Computed values

We ran r2SCAN+U on GeMoO4 [Cmmm] and found that its cell volume per atom is 10 A^3/atom.
We ran r2SCAN+rVV10 on Ir4Ge3Sb6Se3 [R-3] and found that its cell volume per atom is 23 A^3/atom.
We ran r2SCAN+rVV10 on CdHfB [P-3m1] and found that its cell volume per atom is 16 A^3/atom.
When ZnNiP [P4/nmm] is calculated with r2SCAN meta-GGA, the compression modulus is 140 GPa.